Computed values

When a (13-3) slab of AgSn2Sb3 (silver tin antimonide) (Cc) is calculated with r2SCAN+rVV10, the E_surf is 0.57 J/m^2.
When the (100) γ-TeO2 surface is calculated with r2SCAN, the E_surf is 0.39 J/m^2.
We ran r2SCAN on a (110) slab of RbSc2F7 (rubidium scandium fluoride) (Cmmm) and found that its E_surf is 0.37 J/m^2.
We ran r2SCAN on a (100) slab of CuAu2TaTe4 (copper gold tantalum telluride) (P-42m) and found that its E_surf is 0.32 J/m^2.
When the (011) surface of CaRhIr (Imma) is calculated with r2SCAN, the E_surf is 1.52 J/m^2.
When the (011) β-MnTe2O5 surface is calculated with r2SCAN+U (remark: perhaps lowered by a distortion), the E_surf is 0.49 J/m^2.
When a (110) slab of (NO)(B2F7) (P1) is calculated with r2SCAN+rVV10 (remark: perhaps lowered by a distortion), the E_surf is 0.17 J/m^2.
We ran r2SCAN on the (30-1) Ca2Mg(CO3)3 surface (C2) (another termination) and found that its E_surf is 0.50 J/m^2.
When the (001) Fe2GeS4 surface (Pnma) is calculated with r2SCAN, the E_surf is 0.54 J/m^2.
When a (100) slab of LiSnSb (lithium tin antimonide) (P4/nmm) is calculated with r2SCAN, the E_surf is 0.35 J/m^2.
When a (131) slab of CdZnAs4 (cadmium zinc arsenide) (F222) is calculated with r2SCAN+rVV10 (remark: may be polar), the E_surf is 0.69 J/m^2.
When the (230) wurtz-stannite Ag2CdGeS4 surface is calculated with r2SCAN (remark: perhaps lowered by a distortion), the E_surf is 0.30 J/m^2.
When a (112) slab of TiFeRuSi (titanium iron ruthenium silicide) (P4/nmm) (non-spin-polarized) is calculated with r2SCAN, the E_surf is 2.80 J/m^2.
We ran r2SCAN on a (113) slab of ZrCdTl6 intermetallic (P4/mmm) (remark: perhaps lowered by a distortion) and found that its E_surf is 0.42 J/m^2.
We ran r2SCAN+rVV10 on a (110) slab of NaGaTe2 (sodium gallium telluride) (I4/mcm) and found that its E_surf is 0.29 J/m^2.
We ran r2SCAN on the (100) Ag2AuPSe4 surface (Pmn21) (remark: perhaps lowered by a distortion) and found that its E_surf is 0.19 J/m^2.
When the (211) TlNbI3Br2Cl surface (P1) is calculated with r2SCAN+rVV10, the E_surf is 0.14 J/m^2.
When a (11-26) slab of Bi2MoTe2 (bismuth molybdenum telluride) (R-3m) is calculated with r2SCAN+rVV10 (remark: perhaps lowered by a distortion), the E_surf is 0.65 J/m^2.
When the (010) surface of NbTeI3 (P2/c) is calculated with r2SCAN+rVV10, the E_surf is 0.14 J/m^2.
When the (011) surface of CsNbO2F2 (Pc) is calculated with r2SCAN, the E_surf is 0.46 J/m^2.
When the (010) surface of Sc4GaO (Cmcm) is calculated with r2SCAN (remark: perhaps lowered by a distortion), the E_surf is 1.53 J/m^2.
We ran r2SCAN on the (0001) surface of Mg3B4O (R-3m) and found that its E_surf is 2.17 J/m^2.
When a (210) slab of MoRuGe (molybdenum ruthenium germanide) (F-43m) is calculated with r2SCAN, the E_surf is 2.31 J/m^2.
When the (101) surface of HfTa2N (Immm) is calculated with r2SCAN+rVV10, the E_surf is 2.69 J/m^2.